First-principles data

PET-OMat-S (machine-learned potential) predicts that orthorhombic HfVGe2 (No. 44) has a shear modulus (Hill average) of 33.58 GPa, a Young's modulus (Hill average) of 91.71 GPa, a Poisson's ratio (Hill average) of 0.365, a longitudinal speed of sound in a polycrystal of 4.301 km/s, a transverse speed of sound in a polycrystal of 1.981 km/s and an elastic Debye temperature of 252.7 K.
SCAN+rVV10 predicts that orthorhombic CrP (No. 63) has a formation energy of -0.15 eV/atom. Measurements on CrP (Pnma) find a formation enthalpy of -106.7 kJ/mol (298 K).